ωB97X-D3(BJ) gives gaseous MoI5⁻ (triplet, anion of: molybdenum pentaiodide) a shortest center-to-ligand Mo-I distance of 2.585 Å, a longest center-to-ligand Mo–I distance of 2.688 Å, a narrowest I–Mo–I angle of 90 degrees and a largest iodine–molybdenum–iodine bond angle of 180 degrees.